Computed values

Compound & Theory & Remark & Result \\
\hline
monoclinic Te$_2$O$_5$(001)/TiO$_2$(101) (P4$_2$/mnm) stack & r2SCAN+rVV10 & - & work of separation 1.40 J/m²; shortest distance across 1.89 Å; interface dipole 0.422 eV \\
rhombohedral Bi$_2$Te$_2$Se(0001)/tetragonal BaMoO$_4$(101) stack & r2SCAN+rVV10 & - & work of separation 0.276 J/m²; shortest distance across 3.18 Å; interface dipole 0.511 eV \\
trigonal PtS$_2$(0001)/cubic Si(111) stack & r2SCAN+rVV10 with HSE06 band edges & - & valence offset (film less substrate) 0.177 eV; conduction offset (film less substrate) 0.261 eV \\
cubic Mg$_2$Sn(110)/trigonal SiO$_2$(01-11) stack & r2SCAN+rVV10 with HSE06 band edges & - & valence offset (film less substrate) 5.38 eV; conduction offset (film less substrate) -2.45 eV \\
fcc Ag(111)/tetragonal Hf$_5$Te$_4$(110) stack & r2SCAN+rVV10 & - & work of separation 1.30 J/m²; shortest distance across 2.89 Å; contact potential 1.04 eV \\
Fm-3m LaSb(100) on Fm-3m CaF2(111) & r2SCAN+rVV10 with HSE06 band edges & this method failed a lab check: a barrier's change between two metals on one substrate & electron barrier 2.88 eV; hole barrier 6.62 eV \\
C2/c BiVO4(010) on Pca21 ZrO2(100) & r2SCAN+rVV10 with HSE06 band edges & - & valence offset (film less substrate) 0.610 eV; conduction offset (film less substrate) -1.75 eV \\
junction between ZnO and Zn$_{0.75}$Mg$_{0.25}$O, coherently strained to (10−10)-oriented Mg$_{0.125}$Zn$_{0.875}$O & HSE06 with spin–orbit coupling & this method failed a lab check: barrier for holes & hole barrier from the first layer into the second 0.234 eV \\
amorphous Sc0.8Ti0.2O1.6 on 4H-SiC & r2SCAN with hybrid band edges & a learned potential made the glass & hole barrier 2.15 eV \\
junction between In$_{0.4375}$Al$_{0.375}$Ga$_{0.1875}$As$_{0.8125}$P$_{0.1875}$ and InP, coherently strained to (110)-oriented InP & HSE06 with spin–orbit coupling & - & electron barrier from the first layer into the second -0.106 eV; hole barrier from the first layer into the second 0.218 eV; calculated first layer's gap 1.27 eV; calculated second layer's gap 1.38 eV \\
hexagonal Zn(0001)/trigonal SrSb$_2$O$_6$(11-20) stack & r2SCAN+rVV10 & this method failed a lab check: work of separation & work of separation 1.33 J/m² \\
LuSi on Si(110) & r2SCAN meta-GGA & - & interface energy 0.901 J/m² \\